DFT results

With r2SCAN, we obtain for trigonal Sn$_{2}$NbSe$_{2}$Te$_{4}$ in P3m1 an electronic density of states near the Fermi level (within about 0.2 eV) of 0.734 states/eV per atom.
With PBEsol, we obtain for Fe3Pd2Ni in C2/m (at 9 GPa) an electronic density of states near the Fermi level (within about 0.2 eV) of 0.666 states/eV per atom, a spin polarization P close to the Fermi level of -57.80 % and a maximum spin magnetic moment on a single atom of 2.779 μ_B.
Calculations on hexagonal MoReP$_{2}$ in P6$_{3}$/mmc with LDA yield an electronic density of states near the Fermi level (within about 0.2 eV) of 0.377 states/eV per atom.
Calculations on rhombohedral MoW$_{4}$Ta$_{2}$ in R$\bar{3}$m with LAK yield an electronic density of states near the Fermi level (within about 0.2 eV) of 0.350 states/eV per atom.